Simulation summary

A surface Al atom (bonded to F and 3 N; 1.7 Å below the adsorbate-free surface's top heavy atom; one of 3 alike) beside reacted AlCl3 (split into AlCl2 (on Al and F) and Cl (on Al)) on AlN(0001), with three F for every four top Al atoms (coverage 1.00 per nm²) was studied in r2SCAN ΔSCF on r2SCAN+rVV10 geometries (remark: its lab check passed, but had no case like this; the slab has an unscreened polarization field; other products may be lower), where its relaxation contribution to the Al 2p3/2 chemical shift with respect to the substrate peak equals 0.42 eV.